Calculated properties

Task: estimate the DFT-r2SCAN result for a 2D slab of Hf2TiS6.
Answer: E_vac − E_VBM 6.6 eV

Task: estimate the DFT-HSE06 result for orthorhombic ordered CdS0.6Se0.2Te0.2 (010) (Imm2) (thickness t = 8.5 Å).
Answer: average distance from each atom to its closest neighbor 2.540 Å, separation of the film's two opposite outermost atomic planes 7.694 Å and minimum atomic pair distance r_min 2.484 Å

Q: What does HSE06+D3(BJ) give for a neutral missing selenium atom (v_Se) in trigonal Hf2ZrS4Se2 (P-3m1) (calculated in a cell of 36 atoms) (remark: doubtful: the moment doesn't fit the electron count, so bands are partly filled on this k-mesh)?
A: The calculated widest band gap in the vicinity of the Fermi level is 0.242 eV, the calculated energy gap between occupied and unoccupied states is 0.000 eV, the net magnetic moment of the simulation cell (spin only) is 1.5 μ_B and the largest on-site spin moment is 0.203 μ_B.

Q: What does N12 give for a neutral O vacancy (4-fold site) in RbAmCO5 (P63/mmc) (48-atom cell, from the pure elements) (remark: doubtful: it includes the strain energy of another functional's geometry)?
A: The E_form is 2.7 eV.

Q: What does HISS give for the (001) surface of FeZn2 (Cmcm) (10.5 Å film)?
A: The calculated E_g is 0.0 eV.

Q: What does HSE12s+SOC give for YScRuAg (P4mm) (remark: doubtful)?
A: The average Fermi velocity is 6.125 10⁵ m/s.

Q: What does EV93 give for hexagonal Pt2Zn4AlSi (P-6m2)?
A: The electronic DOS in a window of about ±0.2 eV centered on the Fermi energy is 0.156 states/eV per atom.

Q: What does DFT-HSE06 give for tetragonal Ta2Ni3 (100) (P4/nmm) (thickness t = 6.3 Å)?
A: The E_vac − E_F is 4.1 eV.